When an O atom (bonded to 2 In and 2 Zn; 3.40 Å from the defect) at an O vacancy holding two H (charge +2; as one H on metal and a hydroxyl; the missing O was bonded to 2 In, 1 Ga and 1 Zn; nearest metals In at 2.1 Å, Zn at 2.2 Å, In at 2.2 Å, Ga at 2.4 Å and Ga at 3.7 Å) in amorphous phase of In-Ga-Zn-O with 10:1:1 cation stoichiometry is calculated with HSE06 on r²SCAN geometries (remark: such values missed their lab check; a learned potential made the glass), the quadrupole coupling C_Q of ¹⁷O is 3.45 MHz.

When an O atom (bonded to 1 In, 1 Ga and 1 Zn at 1.79 to 2.13 Å) in a-InGaZnO4 obtained at a quenching rate of 270 K ps⁻¹ (quenched structure 3, no defects) is calculated with r²SCAN with semicore states (remark: such values missed their lab check; a learned potential made the glass), the quadrupole coupling C_Q of ¹⁷O is 5.00 MHz.

When an O atom (bonded to 3 In at 2.04 to 2.08 Å) in indium gallium oxide (amorphous, 1 In per 1 Ga) (quenched structure 2, no defects) is calculated with r²SCAN (remark: such values missed their lab check; a learned potential made the glass), the quadrupole coupling C_Q of ¹⁷O is 5.95 MHz and the field-gradient asymmetry η is 0.87.

When an O atom (bonded to 2 In and 2 Zn; 3.52 Å from the defect) at an O vacancy (charge +2; the missing O was bonded to 2 In and 1 Zn; nearest metals In at 2.6 Å, In at 2.6 Å, Zn at 2.9 Å, Ga at 3.1 Å and In at 3.5 Å) in amorphous phase of In-Ga-Zn-O with 3:1:1 cation stoichiometry is calculated with HSE06 on r²SCAN geometries (remark: such values missed their lab check; a learned potential made the glass; includes a lasting rearrangement of the glass), the quadrupole coupling C_Q of ¹⁷O is 3.28 MHz.

When an O atom (bonded to 3 In; 3.77 Å from the defect) at an O vacancy (charge +2; the missing O was bonded to 4 In; nearest metals In at 2.3 Å, In at 2.3 Å, In at 2.3 Å, In at 2.5 Å and In at 3.3 Å) in indium zinc oxide (amorphous, 1 In per 1 Zn) is calculated with LAK on r²SCAN geometries (remark: such values missed their lab check; a learned potential made the glass; the structure isn't a minimum in HSE06; includes a lasting rearrangement of the glass), the quadrupole coupling C_Q of ¹⁷O is 4.60 MHz.

We ran r²SCAN on an O atom (bonded to 3 In and 1 Ga; 2.71 Å from the defect) at an O vacancy holding two H (charge +2; as one H on metal and a hydroxyl; the missing O was bonded to 1 In and 2 Ga; nearest metals Ga at 1.7 Å, Ga at 2.2 Å, In at 2.4 Å, In at 3.2 Å and Ga at 3.4 Å) in indium gallium oxide (amorphous, 3 In per 1 Ga) (remark: such values missed their lab check; a learned potential made the glass; includes a lasting rearrangement of the glass) and found that its quadrupole coupling C_Q of ¹⁷O is 2.07 MHz and its field-gradient asymmetry η is 0.52.

When an O atom (bonded to 1 In, 1 Ga and 2 Zn at 1.92 to 2.12 Å) in amorphous phase of In-Ga-Zn-O with 1:1:2 cation stoichiometry (quenched structure 2, no defects) is calculated with r²SCAN with semicore states (remark: such values missed their lab check; a learned potential made the glass), the quadrupole coupling C_Q of ¹⁷O is -2.01 MHz.

When an O atom (bonded to 1 In, 1 Ga and 1 Zn; 2.85 Å from the defect) at interstitial H (charge +1; as a hydroxyl; nearest metals Zn at 2.2 Å, Ga at 2.5 Å, In at 2.6 Å, In at 2.9 Å and In at 2.9 Å) in amorphous phase of In-Ga-Zn-O with 3:1:2 cation stoichiometry is calculated with r²SCAN (remark: such values missed their lab check; a learned potential made the glass), the quadrupole coupling C_Q of ¹⁷O is 4.82 MHz and the field-gradient asymmetry η is 0.43.